Computed values

Within r²SCAN, Ni<sub>5</sub>PtCu<sub>10</sub> (Cmmm) is found to have a volume of 11.4 Å³/atom.

TaRh<sub>5</sub> (Cmmm) was studied in r²SCAN, where its formation energy equals -0.42 eV/atom.

Within rev-vdW-DF2, PuAl2 (Fd-3m) (remark: not the ground state) is found to have a magnetic moment of 1.81 μB/atom.

Within DFT-LDA, Sb4GaAs5 (I-4) (remark: doubtful: it includes the strain energy of another functional's geometry) is found to have a formation energy of 0.16 eV/atom.